Relaxed structures from a DFT study of Pd at the (10-11)[1-210] symmetric tilt grain boundary in hcp Ru

They can include metastable forms and reference structures, such as a clean host or a free molecule. Learned potentials proposed many of the starting structures, and made any amorphous part.

A periodic cell (PdRu139), relaxed in r2SCAN with the first 20 atoms held:
140
Lattice="6.7603 -4.8633 0 6.7603 4.8633 0 0 0 28.8611" pbc="T T T"
Ru 6.084 -2.667 0
Ru 8.788 -2.667 0
Ru 2.028 -0.428 0
Ru 4.732 -0.428 0
Ru 7.436 -0.428 0
Ru 10.14 -0.428 0
Ru 12.844 -0.428 0
Ru 4.732 2.196 0
Ru 7.436 2.196 0
Ru 10.14 2.196 0
Ru 7.436 -4.095 1.885
Ru 3.38 0.768 1.885
Ru 6.084 0.768 1.885
Ru 8.788 0.768 1.885
Ru 11.492 0.768 1.885
Ru 7.436 -4.095 26.977
Ru 3.38 0.768 26.977
Ru 6.084 0.768 26.977
Ru 8.788 0.768 26.977
Ru 11.492 0.768 26.977
Ru 4.731 -1.518 2.276
Ru 7.434 -1.518 2.276
Ru 10.138 -1.518 2.276
Ru 6.082 3.345 2.277
Ru 8.786 3.345 2.276
Ru 6.083 -3.008 3.975
Ru 8.787 -3.008 3.973
Ru 4.731 1.856 3.974
Ru 7.436 1.856 3.973
Ru 10.14 1.855 3.973
Ru 0.674 -0.391 4.295
Ru 3.379 -0.391 4.295
Ru 6.083 -0.391 4.296
Ru 8.787 -0.391 4.295
Ru 11.491 -0.391 4.295
Ru 4.73 -1.879 6.014
Ru 7.436 -1.879 6.014
Ru 10.14 -1.879 6.014
Ru 6.082 2.985 6.016
Ru 8.786 2.985 6.014
Ru 6.082 -4.122 6.361
Ru 2.026 0.741 6.36
Ru 4.73 0.743 6.36
Ru 7.433 0.743 6.36
Ru 10.138 0.741 6.36
Ru 3.379 -0.752 8.061
Ru 6.082 -0.754 8.067
Ru 8.786 -0.752 8.061
Ru 11.489 -0.749 8.063
Ru 7.436 4.114 8.063
Ru 4.729 -2.992 8.409
Ru 7.433 -2.992 8.409
Ru 3.376 1.868 8.411
Ru 6.081 1.866 8.412
Ru 8.786 1.868 8.411
Ru 2.02 0.384 10.136
Ru 4.727 0.378 10.126
Ru 7.435 0.378 10.126
Ru 10.142 0.385 10.136
Ru 12.841 0.377 10.129
Ru 3.372 -1.863 10.449
Ru 8.789 -1.863 10.448
Ru 4.727 2.996 10.449
Ru 7.434 2.996 10.449
Ru 6.081 -1.868 10.451
Ru 4.722 -3.361 12.141
Ru 7.442 -3.361 12.141
Ru 6.082 1.514 12.146
Ru 3.375 1.509 12.156
Ru 8.788 1.509 12.156
Ru 2.024 -0.782 12.544
Ru 10.136 -0.782 12.544
Ru 4.728 -0.747 12.515
Ru 7.432 -0.747 12.515
Ru 6.08 4.087 12.542
Ru 3.343 -2.226 14.431
Pd 6.08 -2.208 14.431
Ru 8.818 -2.226 14.431
Ru 0.676 0.394 14.431
Ru 3.381 0.394 14.43
Ru 6.08 0.428 14.431
Ru 8.779 0.394 14.431
Ru 11.483 0.394 14.431
Ru 4.705 2.652 14.431
Ru 7.456 2.652 14.431
Ru 2.023 -0.782 16.317
Ru 10.135 -0.782 16.317
Ru 4.727 -0.747 16.346
Ru 7.432 -0.747 16.346
Ru 6.079 4.086 16.319
Ru 4.721 -3.36 16.72
Ru 7.441 -3.36 16.72
Ru 3.375 1.51 16.705
Ru 6.081 1.515 16.716
Ru 8.787 1.51 16.705
Ru 3.372 -1.863 18.413
Ru 6.08 -1.868 18.41
Ru 8.789 -1.863 18.413
Ru 4.727 2.996 18.413
Ru 7.434 2.996 18.413
Ru 2.019 0.384 18.725
Ru 4.726 0.378 18.735
Ru 7.435 0.378 18.735
Ru 10.142 0.384 18.725
Ru 12.841 0.377 18.732
Ru 6.081 1.865 20.45
Ru 4.729 -2.993 20.453
Ru 7.433 -2.993 20.453
Ru 3.375 1.867 20.45
Ru 8.786 1.867 20.45
Ru 3.379 -0.752 20.8
Ru 6.082 -0.755 20.795
Ru 8.785 -0.752 20.8
Ru 11.488 -0.75 20.799
Ru 7.435 4.113 20.799
Ru 6.082 -4.121 22.5
Ru 2.026 0.742 22.502
Ru 4.731 0.744 22.502
Ru 7.433 0.744 22.501
Ru 10.138 0.742 22.502
Ru 4.73 -1.878 22.847
Ru 7.436 -1.878 22.848
Ru 10.14 -1.878 22.848
Ru 6.083 2.986 22.846
Ru 8.786 2.985 22.848
Ru 0.674 -0.391 24.567
Ru 3.379 -0.39 24.567
Ru 6.083 -0.391 24.566
Ru 8.787 -0.391 24.567
Ru 11.492 -0.391 24.567
Ru 6.083 -3.008 24.887
Ru 8.787 -3.008 24.888
Ru 4.731 1.855 24.888
Ru 7.435 1.855 24.888
Ru 10.14 1.855 24.888
Ru 4.731 -1.519 26.586
Ru 7.434 -1.519 26.585
Ru 10.138 -1.519 26.585
Ru 6.082 3.344 26.585
Ru 8.787 3.344 26.585

A periodic cell (PdRu139), relaxed in r2SCAN with the first 20 atoms held:
140
Lattice="6.7603 -4.8633 0 6.7603 4.8633 0 0 0 28.8611" pbc="T T T"
Ru 6.084 -2.667 0
Ru 8.788 -2.667 0
Ru 2.028 -0.428 0
Ru 4.732 -0.428 0
Ru 7.436 -0.428 0
Ru 10.14 -0.428 0
Ru 12.844 -0.428 0
Ru 4.732 2.196 0
Ru 7.436 2.196 0
Ru 10.14 2.196 0
Ru 7.436 -4.095 1.885
Ru 3.38 0.768 1.885
Ru 6.084 0.768 1.885
Ru 8.788 0.768 1.885
Ru 11.492 0.768 1.885
Ru 7.436 -4.095 26.977
Ru 3.38 0.768 26.977
Ru 6.084 0.768 26.977
Ru 8.788 0.768 26.977
Ru 11.492 0.768 26.977
Ru 4.73 -1.518 2.276
Ru 7.434 -1.519 2.277
Ru 10.138 -1.518 2.276
Ru 6.083 3.345 2.276
Ru 8.786 3.345 2.276
Ru 6.082 -3.008 3.973
Ru 8.789 -3.008 3.974
Ru 4.733 1.856 3.973
Ru 7.435 1.856 3.975
Ru 10.138 1.856 3.973
Ru 0.675 -0.392 4.295
Ru 3.379 -0.392 4.296
Ru 6.084 -0.39 4.295
Ru 8.786 -0.39 4.295
Ru 11.491 -0.392 4.296
Ru 4.732 -1.88 6.011
Ru 7.435 -1.882 6.019
Ru 10.138 -1.88 6.011
Ru 6.081 2.987 6.014
Ru 8.789 2.987 6.014
Ru 6.082 -4.119 6.358
Ru 2.026 0.744 6.359
Ru 4.728 0.741 6.361
Ru 7.434 0.74 6.362
Ru 10.139 0.741 6.361
Ru 6.081 -0.752 8.06
Ru 8.789 -0.752 8.06
Ru 3.37 -0.744 8.075
Ru 11.499 -0.744 8.075
Ru 7.435 4.107 8.063
Ru 4.725 -2.991 8.408
Ru 7.434 -2.996 8.412
Ru 3.382 1.872 8.408
Ru 6.082 1.866 8.411
Ru 8.784 1.866 8.411
Ru 2.039 0.372 10.113
Ru 4.725 0.378 10.129
Ru 7.433 0.377 10.13
Ru 10.142 0.378 10.129
Ru 12.827 0.372 10.114
Ru 6.072 -1.847 10.428
Ru 8.794 -1.847 10.428
Ru 3.375 -1.874 10.456
Ru 4.73 2.99 10.456
Ru 7.433 3.001 10.455
Ru 4.714 -3.361 12.147
Ru 3.393 1.502 12.147
Pd 7.434 -3.335 12.163
Ru 6.071 1.499 12.156
Ru 8.796 1.5 12.156
Ru 4.735 -0.792 12.547
Ru 10.128 -0.792 12.547
Ru 7.432 -0.716 12.528
Ru 2.023 -0.816 12.561
Ru 6.08 4.047 12.561
Ru 3.378 -2.213 14.427
Ru 0.672 0.392 14.449
Ru 3.377 0.411 14.426
Ru 6.077 0.405 14.435
Ru 8.787 0.405 14.435
Ru 11.486 0.411 14.425
Ru 4.725 2.65 14.427
Ru 7.432 2.64 14.427
Ru 6.075 -2.209 14.481
Ru 8.789 -2.209 14.481
Ru 2.019 -0.775 16.318
Ru 4.725 -0.787 16.318
Ru 7.431 -0.784 16.325
Ru 10.138 -0.786 16.318
Ru 6.084 4.089 16.318
Ru 4.73 -3.363 16.708
Ru 7.433 -3.359 16.718
Ru 3.377 1.501 16.708
Ru 6.08 1.509 16.714
Ru 8.786 1.509 16.714
Ru 3.38 -1.872 18.411
Ru 6.08 -1.871 18.41
Ru 8.786 -1.872 18.41
Ru 4.726 2.991 18.411
Ru 7.433 2.993 18.41
Ru 2.027 0.373 18.734
Ru 4.729 0.374 18.729
Ru 7.433 0.376 18.73
Ru 10.136 0.374 18.73
Ru 12.839 0.374 18.734
Ru 4.728 -3 20.451
Ru 7.433 -3 20.451
Ru 3.377 1.863 20.451
Ru 6.081 1.865 20.451
Ru 8.784 1.864 20.451
Ru 3.378 -0.757 20.797
Ru 6.082 -0.755 20.799
Ru 8.786 -0.755 20.798
Ru 11.49 -0.757 20.797
Ru 7.434 4.106 20.797
Ru 6.082 -4.123 22.5
Ru 2.026 0.74 22.5
Ru 4.73 0.739 22.501
Ru 7.434 0.74 22.501
Ru 10.138 0.739 22.501
Ru 4.731 -1.881 22.847
Ru 7.435 -1.88 22.846
Ru 10.139 -1.881 22.847
Ru 6.083 2.983 22.847
Ru 8.787 2.983 22.847
Ru 0.675 -0.392 24.567
Ru 3.379 -0.392 24.566
Ru 6.083 -0.393 24.566
Ru 8.787 -0.393 24.566
Ru 11.491 -0.392 24.566
Ru 6.083 -3.01 24.888
Ru 8.787 -3.01 24.888
Ru 4.731 1.854 24.888
Ru 7.435 1.854 24.888
Ru 10.139 1.854 24.888
Ru 4.73 -1.519 26.585
Ru 7.434 -1.52 26.585
Ru 10.139 -1.52 26.585
Ru 6.082 3.344 26.585
Ru 8.787 3.344 26.585

A periodic cell (PdRu139), relaxed in r2SCAN with the first 20 atoms held:
140
Lattice="6.7603 -4.8633 0 6.7603 4.8633 0 0 0 28.8611" pbc="T T T"
Ru 6.084 -2.667 0
Ru 8.788 -2.667 0
Ru 2.028 -0.428 0
Ru 4.732 -0.428 0
Ru 7.436 -0.428 0
Ru 10.14 -0.428 0
Ru 12.844 -0.428 0
Ru 4.732 2.196 0
Ru 7.436 2.196 0
Ru 10.14 2.196 0
Ru 7.436 -4.095 1.885
Ru 3.38 0.768 1.885
Ru 6.084 0.768 1.885
Ru 8.788 0.768 1.885
Ru 11.492 0.768 1.885
Ru 7.436 -4.095 26.977
Ru 3.38 0.768 26.977
Ru 6.084 0.768 26.977
Ru 8.788 0.768 26.977
Ru 11.492 0.768 26.977
Ru 4.73 -1.519 2.276
Ru 7.434 -1.519 2.277
Ru 10.138 -1.518 2.277
Ru 6.082 3.345 2.276
Ru 8.786 3.345 2.276
Ru 6.083 -3.009 3.974
Ru 8.788 -3.009 3.974
Ru 4.732 1.854 3.973
Ru 7.435 1.856 3.974
Ru 10.139 1.854 3.973
Ru 0.675 -0.391 4.297
Ru 3.379 -0.392 4.295
Ru 6.082 -0.392 4.296
Ru 8.788 -0.392 4.296
Ru 11.491 -0.392 4.295
Ru 4.73 -1.882 6.017
Ru 7.435 -1.881 6.013
Ru 10.14 -1.882 6.017
Ru 6.082 2.983 6.016
Ru 8.788 2.983 6.015
Ru 6.082 -4.122 6.359
Ru 2.026 0.741 6.359
Ru 4.731 0.739 6.358
Ru 7.434 0.737 6.365
Ru 10.137 0.739 6.359
Ru 3.38 -0.756 8.066
Ru 6.079 -0.751 8.061
Ru 8.79 -0.751 8.061
Ru 11.489 -0.756 8.066
Ru 7.435 4.107 8.063
Ru 4.734 -2.994 8.417
Ru 7.433 -2.999 8.414
Ru 3.373 1.869 8.417
Ru 6.08 1.866 8.408
Ru 8.786 1.866 8.409
Ru 2.029 0.373 10.13
Ru 4.731 0.376 10.137
Ru 7.434 0.397 10.115
Ru 10.136 0.376 10.137
Ru 12.838 0.373 10.131
Ru 6.076 -1.878 10.434
Ru 8.791 -1.878 10.434
Ru 3.38 -1.868 10.457
Ru 4.727 2.995 10.457
Ru 7.433 2.995 10.456
Ru 7.434 -3.421 12.139
Ru 6.079 1.523 12.147
Ru 8.789 1.523 12.148
Ru 4.739 -3.353 12.156
Ru 3.368 1.51 12.156
Ru 2.044 -0.785 12.547
Pd 7.432 -0.818 12.535
Ru 6.06 4.078 12.546
Ru 4.705 -0.781 12.553
Ru 10.159 -0.781 12.554
Ru 3.379 -2.209 14.445
Ru 0.672 0.416 14.432
Ru 3.379 0.405 14.436
Ru 6.081 0.416 14.432
Ru 8.783 0.416 14.432
Ru 11.485 0.405 14.436
Ru 7.432 2.648 14.44
Ru 4.727 2.654 14.445
Ru 6.063 -2.228 14.493
Ru 8.802 -2.228 14.493
Ru 2.022 -0.778 16.32
Ru 4.727 -0.773 16.325
Ru 7.432 -0.783 16.318
Ru 10.136 -0.773 16.325
Ru 6.081 4.085 16.32
Ru 4.733 -3.351 16.704
Ru 7.433 -3.355 16.711
Ru 3.372 1.513 16.703
Ru 6.081 1.509 16.708
Ru 8.785 1.509 16.708
Ru 3.378 -1.867 18.409
Ru 6.082 -1.865 18.412
Ru 8.784 -1.865 18.412
Ru 4.727 2.996 18.409
Ru 7.433 2.994 18.408
Ru 2.026 0.379 18.733
Ru 4.73 0.378 18.735
Ru 7.433 0.381 18.728
Ru 10.136 0.378 18.735
Ru 12.839 0.379 18.733
Ru 4.729 -2.996 20.45
Ru 3.377 1.867 20.45
Ru 7.433 -2.997 20.451
Ru 6.082 1.867 20.451
Ru 8.784 1.867 20.451
Ru 3.377 -0.753 20.796
Ru 6.082 -0.753 20.798
Ru 8.786 -0.753 20.798
Ru 11.491 -0.753 20.796
Ru 7.434 4.11 20.796
Ru 6.082 -4.121 22.501
Ru 2.025 0.742 22.5
Ru 4.73 0.742 22.501
Ru 7.434 0.742 22.5
Ru 10.138 0.742 22.501
Ru 4.731 -1.878 22.846
Ru 7.435 -1.878 22.847
Ru 10.139 -1.878 22.846
Ru 6.083 2.985 22.847
Ru 8.787 2.985 22.847
Ru 0.675 -0.391 24.566
Ru 3.379 -0.391 24.567
Ru 6.083 -0.391 24.566
Ru 8.787 -0.391 24.566
Ru 11.491 -0.391 24.567
Ru 6.083 -3.008 24.888
Ru 8.787 -3.008 24.888
Ru 4.731 1.855 24.888
Ru 7.435 1.855 24.887
Ru 10.139 1.855 24.888
Ru 4.73 -1.519 26.585
Ru 7.435 -1.519 26.585
Ru 10.139 -1.519 26.585
Ru 6.082 3.344 26.585
Ru 8.786 3.344 26.585

A periodic cell (PdRu139), relaxed in r2SCAN with the first 20 atoms held:
140
Lattice="6.7603 -4.8633 0 6.7603 4.8633 0 0 0 28.8611" pbc="T T T"
Ru 6.084 -2.667 0
Ru 8.788 -2.667 0
Ru 2.028 -0.428 0
Ru 4.732 -0.428 0
Ru 7.436 -0.428 0
Ru 10.14 -0.428 0
Ru 12.844 -0.428 0
Ru 4.732 2.196 0
Ru 7.436 2.196 0
Ru 10.14 2.196 0
Ru 7.436 -4.095 1.885
Ru 3.38 0.768 1.885
Ru 6.084 0.768 1.885
Ru 8.788 0.768 1.885
Ru 11.492 0.768 1.885
Ru 7.436 -4.095 26.977
Ru 3.38 0.768 26.977
Ru 6.084 0.768 26.977
Ru 8.788 0.768 26.977
Ru 11.492 0.768 26.977
Ru 4.73 -1.518 2.277
Ru 7.434 -1.518 2.277
Ru 10.138 -1.518 2.277
Ru 6.082 3.345 2.276
Ru 8.787 3.345 2.277
Ru 6.083 -3.007 3.974
Ru 8.787 -3.007 3.974
Ru 4.731 1.855 3.973
Ru 7.435 1.856 3.975
Ru 10.14 1.855 3.973
Ru 0.674 -0.39 4.296
Ru 3.378 -0.391 4.295
Ru 6.083 -0.39 4.295
Ru 8.787 -0.39 4.295
Ru 11.491 -0.391 4.295
Ru 4.73 -1.878 6.014
Ru 7.434 -1.877 6.014
Ru 10.139 -1.878 6.014
Ru 6.082 2.985 6.015
Ru 8.787 2.985 6.015
Ru 6.08 -4.121 6.361
Ru 2.027 0.743 6.361
Ru 4.73 0.743 6.361
Ru 7.433 0.744 6.362
Ru 10.137 0.743 6.361
Ru 3.38 -0.753 8.066
Ru 6.081 -0.751 8.065
Ru 8.787 -0.751 8.064
Ru 11.488 -0.753 8.066
Ru 7.434 4.113 8.06
Ru 4.731 -2.996 8.408
Ru 7.433 -2.996 8.412
Ru 3.375 1.868 8.408
Ru 6.082 1.871 8.41
Ru 8.785 1.87 8.41
Ru 2.026 0.385 10.128
Ru 4.727 0.382 10.132
Ru 7.433 0.381 10.131
Ru 10.139 0.382 10.133
Ru 12.839 0.385 10.128
Ru 6.077 -1.864 10.448
Ru 8.788 -1.864 10.448
Ru 3.368 -1.859 10.461
Ru 4.736 3.004 10.46
Ru 7.432 2.996 10.452
Ru 7.434 -3.329 12.116
Ru 4.736 -3.354 12.152
Ru 3.371 1.509 12.152
Ru 6.082 1.504 12.151
Ru 8.785 1.504 12.151
Ru 2.037 -0.788 12.514
Ru 4.724 -0.77 12.541
Ru 10.139 -0.77 12.541
Ru 6.066 4.075 12.514
Ru 7.431 -0.778 12.553
Ru 3.374 -2.199 14.431
Ru 6.078 -2.166 14.431
Ru 8.786 -2.167 14.431
Pd 0.67 0.406 14.431
Ru 3.375 0.419 14.431
Ru 6.063 0.421 14.431
Ru 8.801 0.421 14.431
Ru 11.487 0.419 14.431
Ru 7.432 2.623 14.43
Ru 4.729 2.665 14.431
Ru 2.037 -0.788 16.347
Ru 4.724 -0.77 16.32
Ru 7.431 -0.778 16.309
Ru 10.138 -0.771 16.32
Ru 6.065 4.075 16.347
Ru 4.735 -3.353 16.709
Ru 7.434 -3.328 16.744
Ru 3.37 1.51 16.709
Ru 6.081 1.505 16.71
Ru 8.785 1.505 16.71
Ru 3.368 -1.858 18.401
Ru 6.077 -1.864 18.414
Ru 8.788 -1.864 18.414
Ru 4.736 3.005 18.401
Ru 7.432 2.997 18.41
Ru 2.026 0.385 18.733
Ru 4.726 0.382 18.728
Ru 7.432 0.381 18.73
Ru 10.138 0.382 18.728
Ru 12.839 0.385 18.733
Ru 7.433 -2.997 20.449
Ru 4.731 -2.997 20.454
Ru 3.374 1.867 20.454
Ru 6.081 1.87 20.451
Ru 8.784 1.869 20.451
Ru 3.38 -0.754 20.795
Ru 6.081 -0.752 20.797
Ru 8.786 -0.752 20.797
Ru 11.488 -0.753 20.795
Ru 7.434 4.112 20.801
Ru 6.08 -4.12 22.5
Ru 2.027 0.743 22.5
Ru 4.73 0.744 22.5
Ru 7.434 0.744 22.499
Ru 10.138 0.744 22.5
Ru 4.731 -1.877 22.848
Ru 7.435 -1.876 22.848
Ru 10.139 -1.877 22.848
Ru 6.082 2.986 22.847
Ru 8.787 2.986 22.847
Ru 0.675 -0.39 24.566
Ru 3.378 -0.391 24.567
Ru 6.083 -0.39 24.567
Ru 8.787 -0.39 24.567
Ru 11.492 -0.391 24.567
Ru 6.083 -3.008 24.887
Ru 8.787 -3.008 24.887
Ru 4.731 1.855 24.888
Ru 7.435 1.856 24.886
Ru 10.139 1.855 24.888
Ru 4.731 -1.519 26.585
Ru 7.434 -1.519 26.585
Ru 10.138 -1.519 26.585
Ru 6.082 3.344 26.586
Ru 8.787 3.344 26.585

A slab (PdRu139), relaxed in r2SCAN with the first 20 atoms held:
140
Lattice="6.7603 -4.8633 0 6.7603 4.8633 0 0 0 39.89" pbc="T T F"
Ru 7.432 -4.081 17.035
Ru 3.376 0.782 17.035
Ru 6.08 0.782 17.035
Ru 8.784 0.782 17.035
Ru 11.488 0.782 17.035
Ru 6.08 -2.662 18.92
Ru 8.784 -2.662 18.92
Ru 2.024 -0.418 18.92
Ru 4.728 -0.418 18.92
Ru 7.432 -0.418 18.92
Ru 10.136 -0.418 18.92
Ru 12.84 -0.418 18.92
Ru 4.728 2.201 18.92
Ru 7.432 2.201 18.92
Ru 10.136 2.201 18.92
Ru 7.432 -4.086 20.806
Ru 3.376 0.777 20.806
Ru 6.08 0.777 20.806
Ru 8.784 0.777 20.806
Ru 11.488 0.777 20.806
Ru 2.024 -0.717 6.503
Ru 4.728 -0.717 6.503
Ru 7.432 -0.717 6.503
Ru 10.136 -0.717 6.503
Ru 6.08 4.146 6.503
Ru 4.727 -3.374 6.783
Ru 7.431 -3.374 6.783
Ru 3.375 1.489 6.783
Ru 6.079 1.489 6.783
Ru 8.783 1.489 6.783
Ru 3.375 -1.839 8.44
Ru 6.079 -1.839 8.44
Ru 8.783 -1.839 8.44
Ru 4.727 3.024 8.44
Ru 7.431 3.024 8.44
Ru 2.022 0.398 8.765
Ru 4.726 0.398 8.765
Ru 7.43 0.398 8.765
Ru 10.134 0.398 8.765
Ru 12.838 0.398 8.765
Ru 4.727 -2.984 10.515
Ru 7.431 -2.984 10.515
Ru 3.375 1.879 10.515
Ru 6.079 1.879 10.515
Ru 8.783 1.879 10.515
Ru 3.376 -0.74 10.854
Ru 6.08 -0.74 10.854
Ru 8.784 -0.74 10.854
Ru 11.488 -0.74 10.854
Ru 7.432 4.123 10.854
Ru 6.08 -4.108 12.553
Ru 2.023 0.755 12.553
Ru 4.727 0.755 12.553
Ru 7.432 0.756 12.553
Ru 10.136 0.756 12.553
Ru 4.727 -1.864 12.903
Ru 7.431 -1.864 12.903
Ru 10.136 -1.864 12.903
Ru 6.079 2.999 12.903
Ru 8.783 2.999 12.903
Ru 0.671 -0.38 14.626
Ru 3.375 -0.38 14.626
Ru 6.08 -0.38 14.626
Ru 8.784 -0.38 14.626
Ru 11.488 -0.38 14.626
Ru 6.08 -2.996 14.942
Ru 8.784 -2.996 14.942
Ru 4.728 1.867 14.942
Ru 7.432 1.867 14.942
Ru 10.136 1.867 14.942
Ru 4.727 -1.507 16.642
Ru 7.431 -1.507 16.642
Ru 10.136 -1.507 16.642
Ru 6.079 3.356 16.642
Ru 8.783 3.356 16.642
Ru 4.727 -1.509 21.198
Ru 7.432 -1.508 21.198
Ru 10.136 -1.509 21.198
Ru 6.079 3.354 21.198
Ru 8.784 3.354 21.198
Ru 6.08 -2.998 22.896
Ru 8.785 -2.999 22.896
Ru 4.728 1.864 22.897
Ru 7.432 1.864 22.898
Ru 10.137 1.864 22.897
Ru 0.671 -0.381 23.219
Ru 3.375 -0.383 23.218
Ru 6.08 -0.382 23.217
Ru 8.784 -0.382 23.217
Ru 11.488 -0.383 23.218
Ru 4.728 -1.869 24.938
Ru 7.432 -1.868 24.937
Ru 10.136 -1.869 24.938
Ru 6.08 2.994 24.938
Ru 8.783 2.994 24.938
Ru 6.078 -4.113 25.282
Ru 2.025 0.751 25.282
Ru 4.728 0.752 25.285
Ru 7.431 0.751 25.284
Ru 10.135 0.752 25.285
Ru 3.376 -0.742 26.993
Ru 6.079 -0.741 26.993
Ru 8.784 -0.741 26.993
Ru 11.487 -0.742 26.993
Ru 7.432 4.123 26.987
Ru 4.728 -2.987 27.333
Ru 7.432 -2.99 27.337
Ru 3.375 1.876 27.333
Ru 6.08 1.879 27.333
Ru 8.783 1.879 27.333
Ru 2.025 0.391 29.035
Ru 4.729 0.381 29.037
Ru 7.432 0.384 29.036
Ru 10.135 0.381 29.037
Ru 12.839 0.391 29.035
Ru 3.366 -1.853 29.389
Ru 6.084 -1.867 29.384
Ru 8.778 -1.867 29.384
Ru 4.736 3.01 29.389
Ru 7.431 3.006 29.381
Ru 4.733 -3.342 31.127
Ru 7.43 -3.331 31.125
Ru 3.367 1.521 31.127
Ru 6.078 1.517 31.123
Ru 8.782 1.517 31.123
Ru 2.032 -0.727 31.426
Ru 7.431 -0.716 31.449
Ru 6.071 4.136 31.426
Ru 4.727 -0.715 31.454
Ru 10.136 -0.715 31.454
Ru 3.358 -2.222 33.101
Ru 6.079 -2.238 33.108
Ru 8.784 -2.238 33.108
Ru 4.744 2.642 33.101
Ru 7.431 2.557 33.111
Ru 3.411 0.417 33.391
Ru 6.059 0.401 33.379
Ru 8.804 0.4 33.38
Ru 11.453 0.418 33.39
Pd 0.671 0.343 33.555

A slab (PdRu139), relaxed in r2SCAN with the first 20 atoms held:
140
Lattice="6.7603 -4.8633 0 6.7603 4.8633 0 0 0 39.89" pbc="T T F"
Ru 7.432 -4.081 17.035
Ru 3.376 0.782 17.035
Ru 6.08 0.782 17.035
Ru 8.784 0.782 17.035
Ru 11.488 0.782 17.035
Ru 6.08 -2.662 18.92
Ru 8.784 -2.662 18.92
Ru 2.024 -0.418 18.92
Ru 4.728 -0.418 18.92
Ru 7.432 -0.418 18.92
Ru 10.136 -0.418 18.92
Ru 12.84 -0.418 18.92
Ru 4.728 2.201 18.92
Ru 7.432 2.201 18.92
Ru 10.136 2.201 18.92
Ru 7.432 -4.086 20.806
Ru 3.376 0.777 20.806
Ru 6.08 0.777 20.806
Ru 8.784 0.777 20.806
Ru 11.488 0.777 20.806
Ru 2.023 -0.717 6.504
Ru 4.728 -0.717 6.504
Ru 7.432 -0.717 6.504
Ru 10.136 -0.717 6.504
Ru 6.08 4.147 6.504
Ru 4.727 -3.374 6.784
Ru 7.431 -3.374 6.784
Ru 3.374 1.489 6.784
Ru 6.079 1.489 6.784
Ru 8.783 1.489 6.784
Ru 3.374 -1.839 8.44
Ru 6.078 -1.839 8.44
Ru 8.782 -1.839 8.44
Ru 4.726 3.024 8.44
Ru 7.43 3.024 8.44
Ru 2.021 0.398 8.765
Ru 4.725 0.398 8.765
Ru 7.43 0.398 8.765
Ru 10.134 0.398 8.765
Ru 12.838 0.398 8.765
Ru 4.726 -2.984 10.515
Ru 7.431 -2.984 10.515
Ru 3.374 1.88 10.515
Ru 6.078 1.88 10.515
Ru 8.783 1.88 10.515
Ru 3.375 -0.74 10.854
Ru 6.079 -0.74 10.854
Ru 8.783 -0.74 10.854
Ru 11.488 -0.74 10.854
Ru 7.431 4.123 10.854
Ru 6.079 -4.108 12.553
Ru 2.023 0.755 12.553
Ru 4.727 0.756 12.553
Ru 7.431 0.756 12.553
Ru 10.135 0.756 12.553
Ru 4.727 -1.864 12.904
Ru 7.431 -1.864 12.904
Ru 10.135 -1.864 12.904
Ru 6.079 2.999 12.904
Ru 8.783 2.999 12.904
Ru 0.671 -0.38 14.626
Ru 3.375 -0.38 14.626
Ru 6.079 -0.38 14.626
Ru 8.784 -0.38 14.626
Ru 11.488 -0.38 14.626
Ru 6.08 -2.996 14.942
Ru 8.784 -2.996 14.942
Ru 4.728 1.867 14.942
Ru 7.432 1.867 14.942
Ru 10.136 1.867 14.942
Ru 4.727 -1.507 16.642
Ru 7.431 -1.507 16.642
Ru 10.135 -1.507 16.642
Ru 6.079 3.356 16.642
Ru 8.783 3.356 16.642
Ru 4.728 -1.508 21.198
Ru 7.431 -1.508 21.198
Ru 10.136 -1.509 21.198
Ru 6.079 3.354 21.198
Ru 8.784 3.354 21.198
Ru 6.08 -2.999 22.897
Ru 8.784 -2.999 22.896
Ru 4.728 1.864 22.897
Ru 7.433 1.864 22.897
Ru 10.137 1.864 22.896
Ru 0.671 -0.383 23.218
Ru 3.375 -0.383 23.217
Ru 6.08 -0.383 23.218
Ru 8.785 -0.383 23.217
Ru 11.488 -0.383 23.217
Ru 4.727 -1.87 24.937
Ru 7.433 -1.87 24.937
Ru 10.138 -1.87 24.938
Ru 6.08 2.994 24.939
Ru 8.783 2.994 24.938
Ru 6.08 -4.113 25.282
Ru 2.024 0.75 25.282
Ru 4.728 0.75 25.283
Ru 7.432 0.751 25.283
Ru 10.136 0.75 25.282
Ru 3.376 -0.743 26.989
Ru 6.08 -0.744 26.998
Ru 8.784 -0.743 26.989
Ru 11.486 -0.741 26.988
Ru 7.434 4.123 26.988
Ru 4.728 -2.984 27.333
Ru 7.432 -2.984 27.333
Ru 3.373 1.874 27.335
Ru 6.08 1.875 27.335
Ru 8.786 1.875 27.335
Ru 4.727 0.378 29.033
Ru 7.433 0.377 29.033
Ru 12.84 0.38 29.033
Ru 2.015 0.392 29.052
Ru 10.144 0.393 29.052
Ru 3.373 -1.858 29.38
Ru 6.079 -1.871 29.389
Ru 8.785 -1.858 29.38
Ru 4.727 2.999 29.374
Ru 7.431 3 29.374
Ru 4.724 -3.354 31.114
Ru 7.434 -3.355 31.114
Ru 3.378 1.513 31.126
Ru 6.078 1.518 31.113
Ru 8.779 1.512 31.125
Ru 4.73 -0.699 31.445
Ru 7.428 -0.699 31.444
Ru 6.079 4.145 31.436
Ru 2.023 -0.726 31.454
Ru 10.136 -0.726 31.454
Ru 3.349 -2.277 33.106
Ru 8.81 -2.276 33.105
Ru 4.716 2.614 33.102
Ru 7.444 2.615 33.102
Pd 6.079 -2.217 33.256
Ru 0.668 0.367 33.392
Ru 3.385 0.389 33.387
Ru 8.773 0.389 33.387
Ru 11.491 0.367 33.392
Ru 6.08 0.459 33.379
